DFT results

## MoRh6Sn (P4/mmm), +1% biaxial strain in the (001) plane
SevenNet-0 (machine-learned potential) results
volume: 15.2 Å³ per atom

## Cr2 Ge2 Sc1 (I4/mmm), -0.5% biaxial strain in the (001) plane
HSE06 results
calculated band gap: 0.00 eV

## CuAs2O6 (P-1), -2.4% uniaxial strain along [010], other dimensions held
PBEsol+DMFT results
largest lasting moment of a d shell in the paramagnet: 0.838 μB
largest instantaneous moment of a d shell: 0.932 μB

## Lu1 O7 Ti2 Y1 (C2)
MACE-MPA-0 (machine-learned potential) results
formation energy: -3.53 eV per atom

## Bi1 Cs1 Ge1 I6 (P-31m)
HSE06 results
formation energy: -0.75 eV per atom

## gamma-glycine (C2H5NO2) (P31), at 4 GPa
rVV10 results
remark: doubtful
hole mass (harmonic mean over directions): 5.769 m_e

## Hf2 Ru1 V1 (P4/mmm), on the lattice of Hf2TaRu
PBEsol results
calculated band gap: 0.00 eV

## ordered Cd0.75Zn0.25S0.75Te0.25 (P3m1), +1% uniaxial strain along [11-20]
PBEsol results
calculated band gap: 0.00 eV

## Al1 Cr2 (P-3m1), spins parallel
OFR2 results
largest spin moment on one atom: 0.000 μB
experimental value: Al1 Cr2 (β, I4/mmm): ordered moment = 0.92 μB (for Cr, low-temperature limit)

## Al5 Nb1 Ni2 (I4/mmm)
LDA results
calculated band gap: 0.00 eV

## C6 Hf1 Si2 Ta3 (P3m1)
BLYP results
remark: doubtful: it includes the strain energy of another functional's geometry
formation energy: -0.18 eV per atom

## Mo3 V1 (Fm-3m)
SG4 results
lowest optical phonon at the zone centre (negative if imaginary): 225.8 cm⁻¹
reflectance at 589 nm: 61.00 %
refractive index at 589 nm: 3.970
extinction coefficient at 589 nm: 4.002
refractive index at 193 nm: 0.744
extinction coefficient at 193 nm: 3.077

## Cd3 Cu2 Sn1 (Cmmm)
PBEsol results
formation energy: 0.15 eV per atom

## Ag1 Au3 O4 (P1)
SOGGA results
remark: doubtful: it includes the strain energy of another functional's geometry
formation energy: -0.07 eV per atom

## Cu1 Ge4 Ir8 Li3 (I4/mmm)
HSE06 results
density of states within about 0.4 eV of the Fermi level: 0.199 states/eV per atom

## Ga1 Lu1 O3 (R3m)
SCAN results
volume: 12.6 Å³ per atom